Q: What does SOGGA11-X give for ZnHgSeTe [P1]?
A: The computed widest DOS gap near the Fermi level EF is 2.633 eV and the computed energy gap between occupied and unoccupied states is 2.633 eV.

Task: estimate the DSH+SOC result for In2Se5 [P1].
Answer: computed widest DOS gap near the Fermi level EF 2.053 eV and computed energy gap between occupied and unoccupied states 2.053 eV